Calculated properties

Formula & Symmetry & Functional & Result \\
\hline
GaLaSe2 & Pm, No. 6 & HSE06, with r2SCAN's spin-orbit correction & computed band gap energy E_g of the photodiode material 0.94 eV \\
Rb2Zn5As4 & Cmcm & HISS & computed HISS band gap 1.27 eV; offset of the lowest direct gap above the band gap calculated with HISS 0.41 eV \\